{"compound": "Nd5O4(TeO3)2Cl3", "space_group": "C2/m", "method": "DFT-r2SCAN", "remark": "4f levels left out", "gap slope with pressure [meV/GPa]": -60.1, "calculated gap slope with log volume [eV]": 3.07, "hydrostatic bulk modulus [GPa]": 51.1}
{"compound": "Cl6 Cs1 Cu1 V1", "space_group": "C2, #5", "method": "r2SCAN+U+rVV10", "energy of formation [eV per atom]": -1.42}
{"compound": "Ag3 Ga3 Sn1", "space_group": "P6_3/mmc, #194", "method": "DFT-r2SCAN", "unscreened plasma energy of free electrons [eV]": 6.18, "least unscreened plasma energy over polarisations [eV]": 5.71, "lowest plasmon [eV]": 10.82, "plasmonic quality −ε1/ε2 at 633 nm": 1.3, "sunlight absorbed by an opaque piece [%]": 20, "daylight through a 10 nm film [%]": 18}
{"compound": "Cr2 Hf4 In5", "space_group": "P2/m, #10", "method": "DFT-r2SCAN", "site moments (Cr) [μB]": 2.68}
{"compound": "Al14 Co3 Y2", "space_group": "P6_3/mmc, #194", "method": "DFT-r2SCAN", "mean Bader basin volume (Y) [Å³]": 15.9, "mean Bader basin volume (Co) [Å³]": 28.1, "mean Bader basin volume (Al) [Å³]": 12.8}
{"compound": "Cs5RbBi2", "space_group": "P-6m2", "method": "r2SCAN+rVV10 shifted to the HSE06 gap", "calculated onset above band gap [eV]": 0.36, "onset of direct absorption at 10 per μm [eV]": 1.32, "direct absorption at 589 nm [per μm]": 26, "efficiency of an ideal solar cell 0.5 μm thick by direct absorption [%]": 4.2}
{"compound": "Ca1 Cl6 Sn1", "space_group": "C2/m, #12", "method": "r2SCAN+rVV10", "nearest neighbours (Sn–Cl) [Å]": 2.45, "nearest neighbours (Ca–Cl) [Å]": 2.71}
{"compound": "antiperovskite Nd3SnN", "method": "r2SCAN+rVV10", "plasma frequency [eV]": 4.12, "rms Fermi velocity [×10⁵ m/s]": 5.27, "resistivity times mean free path [×10⁻¹⁶ Ω m²]": 15.7}
{"compound": "Co2 Te6 V1", "space_group": "C2/m, #12", "method": "r2SCAN+rVV10", "plasma frequency [eV]": 1.60, "rms Fermi velocity [×10⁵ m/s]": 2.50, "resistivity times mean free path [×10⁻¹⁶ Ω m²]": 55.3, "lowest plasma frequency [eV]": 1.46, "highest plasma frequency [eV]": 1.79, "resistivity times mean free path along best axis [×10⁻¹⁶ Ω m²]": 47.9}
{"compound": "Ag6 Al1 F8", "space_group": "P-3m1, #164", "method": "DFT-r2SCAN", "permittivity at 633 nm (ε1)": 2.1, "permittivity at 633 nm (ε2)": 0.39}
{"compound": "Mg(NO3)2·2H2O", "space_group": "P2_1/c, #14", "method": "r2SCAN+rVV10", "elastic constant (C11) [GPa]": 68.2, "elastic constant (C12) [GPa]": 10.8, "elastic constant (C13) [GPa]": 14.6, "elastic constant (C22) [GPa]": 42.0, "elastic constant (C23) [GPa]": 21.0, "elastic constant (C33) [GPa]": 42.9}
{"compound": "Cl2 K5 O4 Ta1", "space_group": "Amm2, #38", "method": "DFT-r2SCAN", "nearest neighbours (Ta–O) [Å]": 1.86, "nearest neighbours (K–O) [Å]": 2.67, "nearest neighbours (K–Cl) [Å]": 3.00}
{"compound": "Er2 Ge1 Rh3", "space_group": "R-3m, #166", "method": "DFT-r2SCAN", "shear modulus [GPa]": 58.7, "Young's modulus [GPa]": 156, "Poisson ratio": 0.33, "density [g/cm³]": 11.5, "hydrostatic bulk modulus [GPa]": 154, "universal anisotropy index": 1.1}
{"compound": "Ba3 Ca1 Sn3", "space_group": "Cmcm, #63", "method": "DFT-r2SCAN", "resistivity times mean free path along worst axis [×10⁻¹⁶ Ω m²]": 458}
{"compound": "Cl1 O4 S1 Tl1 Zn1", "space_group": "P2_1/c, #14", "method": "DFT-r2SCAN", "electron density of states mass [m_e]": 0.96, "effective density of conduction states at 300 K [per cm³]": 2.4e+19, "distance to the next conduction band [eV]": 0.20, "hole mass [m_e]": 4.2, "hole density of states mass [m_e]": 4.0, "effective density of valence states at 300 K [per cm³]": 2e+20}
{"compound": "Au1 Se3 Sr1 Y1", "space_group": "Cmcm, #63", "method": "r2SCAN+rVV10", "nearest neighbours (Au–Se) [Å]": 2.58, "nearest neighbours (Y–Se) [Å]": 2.91, "nearest neighbours (Sr–Se) [Å]": 3.09}